Calculated properties

Formula & System & Theory & Remark & Adsorption energy difference from the bare surface (positive if weaker) [eV] \\
\hline
CH$_{2}$OH on Ru(10-15) with 1.2 DMBD nm⁻² preadsorbed & 1.69 nm² cell, dmbd: 2,3-dimethylbutadiene & rev-vdW-DF2 & this method missed its lab check on clean surfaces; the clean surface's cell may differ in width & 0.01 \\
CH$_{3}$CH(CH$_{3}$)OH adsorbed on the (110) face of molybdenum already covered with 2.3 cyclopentadienyl ligands per square nanometer & 1.75 nm² cell & r2SCAN+rVV10//rev-vdW-DF2 & the same calculation in rev-vdW-DF2 missed its lab check on clean surfaces; the clean surface's cell may differ in width & 0.24 \\
CH$_{2}$OH on Ir(111) with 1.9 preadsorbed MeCp ligands per nm² & 1.61 nm² cell & RPBE//rev-vdW-DF2 & the same calculation in rev-vdW-DF2 missed its lab check on clean surfaces; the clean surface's cell may differ in width & 0.30 \\
Rh(hfac)(CO)2 adsorbed on Rh(211) precovered with 5.6 O per nm² & 1.78 nm² cell, hfac: hexafluoroacetylacetonate & rev-vdW-DF2 & this method missed its lab check on clean surfaces; it binds differently on the clean surface & 1.76 \\
AlI$_{3}$/Al-terminated θ-CuAl$_{2}$(001) with 2.2 hfac nm⁻² preadsorbed & 1.83 nm² cell, hfac: hexafluoroacetylacetonate & optB88-vdW//rev-vdW-DF2 & the same calculation in rev-vdW-DF2 missed its lab check on clean surfaces; the surface itself rearranges; the layer rearranges into a higher form than its reference, and a lower one may exist; an adsorbed state may be short-lived; the layer has a lower arrangement that the search missed; the search may have missed a lower arrangement of the layer; the clean surface's cell may differ in width; it binds differently on the clean surface & 1.19 \\
SiH$_{3}$Cl on Si-terminated C54 TiSi$_{2}$(111) with 15.4 preadsorbed F atoms per nm² & 1.36 nm² cell & RPBE//rev-vdW-DF2 & the same calculation in rev-vdW-DF2 missed its lab check on clean surfaces; the surface itself rearranges; the layer rearranges into a lower form than its reference; a pose with a barely broken bond is lower; an adsorbed state may be short-lived; the layer has a lower arrangement that the search missed; may include a further rebuilding of the surface & -0.05 \\
SiH2I2 adsorbed on Ru/Si-terminated CsCl-type RuSi(110) precovered with 16.5 Ru per nm² & 0.97 nm² cell & rev-vdW-DF2 & this method missed its lab check on clean surfaces; the program warned about an electronic state; an adsorbed state may be short-lived; it may split as it lands; it binds differently on the clean surface & 0.33 \\
MoF5 adsorbed on Si-terminated tetragonal MoSi2(112) precovered with 14.5 F per nm² & 1.24 nm² cell & r2SCAN+rVV10//rev-vdW-DF2 & the same calculation in rev-vdW-DF2 missed its lab check on clean surfaces; the surface itself rearranges; the layer rearranges into a lower form than its reference; an adsorbed state may be short-lived; it may split as it lands; the layer has a lower arrangement that the search missed; may include a further rebuilding of the surface; it binds differently on the clean surface & 2.43 \\
WBr5* on Si-terminated tetragonal WSi2(112) with Cl* preadsorbed at 6.4 nm⁻² & surface cell area 1.24 nm² & optB88-vdW//rev-vdW-DF2 & the same calculation in rev-vdW-DF2 missed its lab check on clean surfaces; the surface itself rearranges; the layer rearranges into a higher form than its reference, and a lower one may exist; the layer has a lower arrangement that the search missed; may include a further rebuilding of the surface; it binds differently on the clean surface & 2.53 \\
Ni(tmeda)Cl2 adsorbed on Ni/Si-terminated NiSi(111) precovered with 5.2 Cl per nm² & 1.54 nm² cell, tmeda: tetramethylethylenediamine & r2SCAN+rVV10//rev-vdW-DF2 & the same calculation in rev-vdW-DF2 missed its lab check on clean surfaces; the layer rearranges into a higher form than its reference, and a lower one may exist; it may split as it lands; the search may have missed a lower arrangement of the layer; may be bound too weakly, as this method favours another spin; it binds differently on the clean surface & 1.32 \\
Si2Cl6 adsorbed on Si-terminated Mo3Si(110) precovered with 3.0 CO per nm² & 1.35 nm² cell & RPBE//rev-vdW-DF2 & the same calculation in rev-vdW-DF2 missed its lab check on clean surfaces; it binds differently on the clean surface & -0.50 \\
Si$_{2}$H$_{6}$ on Si-terminated NbSi$_{2}$(10-12) with 9.1 Cl atoms per nm² preadsorbed & 1.53 nm² cell & optB88-vdW//rev-vdW-DF2 & the same calculation in rev-vdW-DF2 missed its lab check on clean surfaces; the surface itself rearranges; the layer rearranges into a lower form than its reference; an adsorbed state may be short-lived; it may split as it lands; the layer has a lower arrangement that the search missed; the search may have missed a lower arrangement of the layer; may include a further rebuilding of the surface; it binds differently on the clean surface & 0.38 \\
SiHI2 adsorbed on Si-terminated IrSi(011) (axes b < a < c) precovered with 2.5 CH2CHCH2 per nm² & 1.57 nm² cell & optB88-vdW//rev-vdW-DF2 & the same calculation in rev-vdW-DF2 missed its lab check on clean surfaces; the layer rearranges into a higher form than its reference, and a lower one may exist; an adsorbed state may be short-lived & 0.32 \\
AlH(CH$_{3}$)$_{2}$ adsorbed on the N(CH$_{3}$)$_{2}$-precovered (4.3 nm⁻²), Al/Sc-terminated Al$_{3}$Sc(111) surface & 1.16 nm² cell & RPBE//rev-vdW-DF2 & the same calculation in rev-vdW-DF2 missed its lab check on clean surfaces; an adsorbed state may be short-lived; it binds differently on the clean surface & 0.48 \\
SiH$_{3}$ on the Si-terminated RhSi(011) surface (MnP type, axes b < a < c) with a precoverage of 15.2 Si per nm² & 1.58 nm² cell & r2SCAN+rVV10//rev-vdW-DF2 & the same calculation in rev-vdW-DF2 missed its lab check on clean surfaces; an adsorbed state may be short-lived & 0.45 \\
Ni(CH$_{2}$CHCH$_{2}$)(CH$_{2}$CCH$_{2}$) on nickel-terminated δ-Ni$_{2}$Si(100) (axes b < a < c) with a pre-existing SiCl coverage of 8.6 per nm² & 1.05 nm² cell & optB88-vdW//rev-vdW-DF2 & the same calculation in rev-vdW-DF2 missed its lab check on clean surfaces; the surface itself rearranges; the layer rearranges into a lower form than its reference; an adsorbed state may be short-lived; it binds differently on the clean surface & 3.08 \\
Al(CH$_{3}$)$_{2}$Cl adsorbed on the CH$_{3}$-precovered (7.5 nm⁻²), Al/Ni-terminated NiAl(110) surface & 0.94 nm² cell & optB88-vdW//rev-vdW-DF2 & the same calculation in rev-vdW-DF2 missed its lab check on clean surfaces; an adsorbed state may be short-lived; the layer has a lower arrangement that the search missed; it binds differently on the clean surface & 0.50 \\
SiH3SiH2 adsorbed on Si-terminated TaSi2(10-12) precovered with 7.9 CH3 per nm² & 1.53 nm² cell & r2SCAN+rVV10//rev-vdW-DF2 & the same calculation in rev-vdW-DF2 missed its lab check on clean surfaces; the surface itself rearranges; the layer rearranges into a higher form than its reference, and a lower one may exist; an adsorbed state may be short-lived; the layer has a lower arrangement that the search missed; the clean surface was searched harder than the layer & 0.79 \\
SiH$_{2}$I$_{2}$ on Si-terminated CoSi$_{2}$(111) with 5.4 Co atoms per nm² preadsorbed & 1.12 nm² cell & RPBE//rev-vdW-DF2 & the same calculation in rev-vdW-DF2 missed its lab check on clean surfaces; an adsorbed state may be short-lived; it may split as it lands; it binds differently on the clean surface & -1.86 \\
HCl adsorbed on Co/Si-terminated CoSi(100) precovered with 15.4 H per nm² & 1.17 nm² cell & optB88-vdW//rev-vdW-DF2 & the same calculation in rev-vdW-DF2 missed its lab check on clean surfaces; it binds differently on the clean surface & 0.14 \\
AlCl3* on Al-terminated Al3Ta(110) precovered by CH3O* at 8.6 nm⁻² & surface cell area 1.4 nm² & optB88-vdW//rev-vdW-DF2 & the same calculation in rev-vdW-DF2 missed its lab check on clean surfaces; the surface itself rearranges; the layer rearranges into a lower form than its reference; it may split as it lands; it binds differently on the clean surface & 1.63 \\